orthorhombic CaHfO3 (Pnma): calculated and measured properties

### Formation energy
| source | value | notes |
|---|---|---|
| SevenNet-l3i5+D3(BJ) (machine-learned potential) | -3.499 eV/atom | calculated |
| PBE0 | -3.484 eV/atom | calculated |
| HSE06 | -3.465 eV/atom | calculated |
| the RPA on formation and cohesion (on r2SCAN's orbitals) | -3.65 eV/atom | calculated |
| r2SCAN | -3.654 eV/atom | calculated |
| PBEsol | -3.429 eV/atom | calculated |
| r2SCANh | -3.672 eV/atom | calculated |
| PBE | -3.338 eV/atom | calculated |
| LDA | -3.832 eV/atom | calculated |
| HSEsol | -3.559 eV/atom | calculated |
| r2SCAN+rVV10 | -3.711 eV/atom | calculated |
| lab | -433 kcal/mol, or -3.755 eV/atom | formation enthalpy, 298 K |
| lab | -425.1 kcal/mol, or -3.687 eV/atom | formation enthalpy, 298 K |

### Thermal expansion at 300 K
| source | value | notes |
|---|---|---|
| PBEsol, fully quasi-harmonic | 8.6 10⁻⁶/K | calculated |
| fully quasi-harmonic phonons in HSE06 (with r2SCAN's k-mesh correction) | 8.4 10⁻⁶/K | calculated |
| a learned potential, quasi-harmonic to first order, on a structure that the potential relaxed and DFT didn't | 7.3 10⁻⁶/K | calculated |
| first-order quasi-harmonic phonons in HSE06 (with r2SCAN's k-mesh correction) | 8.1 10⁻⁶/K | calculated |
| PBEsol, quasi-harmonic to first order | 8.3 10⁻⁶/K | calculated |
| r2SCAN | 8.2 10⁻⁶/K | calculated |
| r2SCAN, quasi-harmonic to first order | 7.9 10⁻⁶/K | calculated |
| lab | 7.28 10⁻⁶/K | 298 to 1273 K |
| lab | 7 10⁻⁶/K | 283 to 1573 K |